Calculated properties

crystal & space group & system & method & result & experiment \\
\hline
monoclinic Lu$_2$OS$_2$ & P2$_1$/c, No. 14 & at 10 GPa & r2SCAN meta-GGA & lattice constant a 7.856 Å; lattice constant b 6.621 Å; lattice constant c 6.570 Å; density 8.505 g/cm³; mean distance to the nearest neighbour 2.350 Å; shortest distance from Lu to its first shell of neighbours 2.152 Å & - \\
monoclinic nitrogen & C2/c, No. 15 & at 2 GPa & HSE06+D3 & lattice constant a 5.821 Å; lattice constant b 3.724 Å; lattice constant c 6.522 Å; density 1.398 g/cm³; mean distance to the nearest neighbour 1.101 Å; shortest distance from N to its first shell of neighbours 1.101 Å & N2 (solid) at ambient pressure: density 1.03 g/cm³ \\
orthorhombic Rh$_5$Cu$_2$ & Immm, No. 71 & -2.4% uniaxial strain along [001] & r2SCAN meta-GGA & lattice constant a 2.689 Å; lattice constant b 3.779 Å; lattice constant c 18.02 Å; density 11.64 g/cm³; mean distance to the nearest neighbour 2.562 Å; shortest distance from Rh to its first shell of neighbours 2.560 Å & - \\
trigonal Al$_3$B$_3$N$_3$SbP$_2$ & P31m, No. 157 & +1.5% biaxial strain in the (0001) plane & HSE06 hybrid DFT & lattice constant a 5.667 Å; lattice constant c 5.423 Å; density 3.733 g/cm³; mean distance to the nearest neighbour 1.805 Å; shortest distance from B to its first shell of neighbours 1.597 Å; longest distance from B to its first shell of neighbours 1.597 Å & - \\